VSiC2 (P-4m2) was studied in LDA (remark: doubtful), where its spin polarization around the Fermi energy equals 4.35 %.
Cu3PrC2 (P6/mmm) was studied in LAK, where its spin polarization around the Fermi energy equals 37.94 % and its largest atomic spin magnetic moment equals 2.063 μB.
Within PBEsol, CuRuCoNi (F-43m) (remark: doubtful) is found to have a spin polarization around the Fermi energy of -25.31 %.
perovskite VSrO3 ((110) in-plane biaxial strain of -0.5%) was studied in PBE (remark: doubtful), where its spin polarization around the Fermi energy equals 16.03 % and its largest atomic spin magnetic moment equals 0.329 μB.
Within PBE, MnSrSi2 (I4/mmm) (pressure: 8 GPa) is found to have a spin polarization around the Fermi energy of -19.04 % and a largest atomic spin magnetic moment of 1.949 μB.
Within PBEsol, antiperovskite GaFe3N (spin-polarized, FM) is found to have a spin polarization around the Fermi energy of -24.35 % and a largest atomic spin magnetic moment of 1.707 μB.
Within PBEsol, AlRuLa2O6 (P4/mmm) (remark: doubtful) is found to have a spin polarization around the Fermi energy of -7.07 % and a largest atomic spin magnetic moment of 0.206 μB.
Within r²SCAN, NbRu2VO8 (Pm) (same cell size and shape as VTa2NbO8) is found to have a spin polarization around the Fermi energy of 9.65 % and a largest atomic spin magnetic moment of 0.865 μB.
Co2FeS4 (C2/m) was studied in PBE (remark: doubtful), where its spin polarization around the Fermi energy equals 11.48 %.
FeMgO3 (R-3) was studied in rev-vdW-DF2, where its spin polarization around the Fermi energy equals -100 % and its largest atomic spin magnetic moment equals 1.675 μB.